Computed values

(2-1-16) MgPtSc8Te8 surface in #148; RPBE; ΔE_H (RPBE) -0.43 eV
(0001) Zr2In2C surface in #164, slab: large; RPBE; ΔE_H (RPBE) 0.31 eV
(0 0 1) Sm2Mg2NiCuBi4 surface in #25; RPBE (remark: relaxed again to a volume 13% larger than its try's); ΔE_H (RPBE) 0.32 eV
(11-20) Sc2VTe3 surface in #193, slab: large; RPBE; ΔE_H (RPBE) -0.74 eV
(01-12) W6TeI10 surface in #155; RPBE (remark: relaxed again to an a axis 16% longer than its try's); ΔE_H (RPBE) -0.19 eV
(1 3 1) LaNiGa3 surface in #65; RPBE; ΔE_H (RPBE) -0.34 eV; RPBE-calculated adsorption energy E_ads for OH -1.08 eV; E_ads(H) − E_ads(OH) (RPBE) 0.74 eV
(1 1 0) Ni3Cu2Al5 surface in #123, slab: large; RPBE; ΔE_H (RPBE) -0.21 eV; RPBE-calculated adsorption energy E_ads for CH3 1.04 eV; E_ads(H) − E_ads(CH3) (RPBE) -1.25 eV
Pd30Rh6Te23 in P1, (001) surface; RPBE; ΔE_H (RPBE) -0.22 eV
(0 0 1) Nb3Se2 surface in #139; RPBE; ΔE_H (RPBE) 0.67 eV; ΔE_Cl (RPBE) 0.18 eV; ΔE_H* − ΔE_Cl* (RPBE) 0.49 eV
(2 1 0) MnCo10Al9 surface in #87; RPBE; ΔE_H (RPBE) -0.66 eV; ΔE_N (RPBE) -0.66 eV; ΔE_H* − ΔE_N* (RPBE) 0.00 eV
ScHf6TaGe16 in #5; RPBE (remark: −0.13 eV and −0.34 eV on other faces); ΔE_H (RPBE) -0.13 eV
(3 3 1) Pd8Au7In3 surface in #65; RPBE; ΔE_H (RPBE) -0.19 eV
Y5BiSb4 in I4/m, slab: large; RPBE; ΔE_H (RPBE) 0.86 eV; RPBE-calculated adsorption energy E_ads for CO -0.46 eV; E_ads(H) − E_ads(CO) (RPBE) 1.32 eV
(0 0 1) Mn10RhPd33I2 surface in #38, slab: large; RPBE; ΔE_H (RPBE) -0.10 eV; RPBE-calculated adsorption energy E_ads for CO -0.02 eV; E_ads(H) − E_ads(CO) (RPBE) -0.09 eV
(0 0 1) Hf2Si2AsTe surface in #51, slab: large; RPBE; ΔE_H (RPBE) -0.02 eV; RPBE-calculated adsorption energy E_ads for OH 0.48 eV; E_ads(H) − E_ads(OH) (RPBE) -0.50 eV
(0 1 0) Cu2NiSn surface in #31; RPBE; ΔE_H (RPBE) -0.25 eV
(0 0 1) Pd2IrTe3 surface in #62, slab: large; RPBE; ΔE_H (RPBE) -0.34 eV; ΔE_S (RPBE) -0.04 eV; ΔE_H* − ΔE_S* (RPBE) -0.29 eV
(1 1 1) L12 Ni3Ge surface; RPBE; ΔE_H (RPBE) -0.77 eV; ΔE_S (RPBE) -1.49 eV; ΔE_H* − ΔE_S* (RPBE) 0.72 eV
(1 1 0) NbMoC surface in #129, slab: large; RPBE; ΔE_H (RPBE) -0.83 eV; ΔE_S (RPBE) -2.87 eV; ΔE_H* − ΔE_S* (RPBE) 2.04 eV
(0 0 1) ScTi3C3N surface in #129, slab: large; RPBE; ΔE_H (RPBE) -0.24 eV
(1 0 3) Fe2Co surface in #139, slab: large; RPBE; ΔE_H (RPBE) -0.47 eV; ΔE_N (RPBE) -0.54 eV; ΔE_H* − ΔE_N* (RPBE) 0.07 eV
(0 1 0) Mn5CoN2 surface in #65, slab: large; RPBE; ΔE_H (RPBE) -0.04 eV; ΔE_N (RPBE) -0.57 eV; ΔE_H* − ΔE_N* (RPBE) 0.52 eV
(0001) Mg8Ni3CdSb3Te6 surface in #156; RPBE; ΔE_H (RPBE) -0.29 eV
ThCu2As2 in #62, slab: large; RPBE (remark: −0.15 eV on another face); ΔE_H (RPBE) -0.83 eV
(1 0 3) Tc3Ge2As surface in #62; RPBE; ΔE_H (RPBE) -0.64 eV; RPBE-calculated adsorption energy E_ads for OH -0.44 eV; E_ads(H) − E_ads(OH) (RPBE) -0.20 eV
(1 1 1) LaPrSn6 surface in #225, slab: large; RPBE; ΔE_H (RPBE) 0.49 eV; RPBE-calculated adsorption energy E_ads for CO -0.46 eV; E_ads(H) − E_ads(CO) (RPBE) 0.95 eV
(2 0 1) Pt5Cu2Si surface in #55, slab: large; RPBE; ΔE_H (RPBE) -0.38 eV; ΔE_S (RPBE) -1.17 eV; ΔE_H* − ΔE_S* (RPBE) 0.79 eV
(0 0 1) Mo4CdSnB4 surface in #121, slab: large; RPBE; ΔE_H (RPBE) 0.41 eV
(0001) TiPt6In2 surface in #164, slab: large; RPBE; ΔE_H (RPBE) -0.38 eV; RPBE-calculated adsorption energy E_ads for CO -1.30 eV; E_ads(H) − E_ads(CO) (RPBE) 0.93 eV
(0 1 0) Ti3Pt7Cu4 surface in #65, slab: large; RPBE; ΔE_H (RPBE) -0.61 eV; RPBE-calculated adsorption energy E_ads for CO -1.08 eV; E_ads(H) − E_ads(CO) (RPBE) 0.47 eV
(0 0 1) Ni4CdGa3Pb surface in #129, slab: large; RPBE (remark: relaxed again to a volume 10% larger than its try's); ΔE_H (RPBE) 0.65 eV
SrRu2Sb2 in I4/mmm, (001) surface, slab: large; RPBE; ΔE_H (RPBE) 0.16 eV; RPBE-calculated adsorption energy E_ads for CH3 1.33 eV; E_ads(H) − E_ads(CH3) (RPBE) -1.17 eV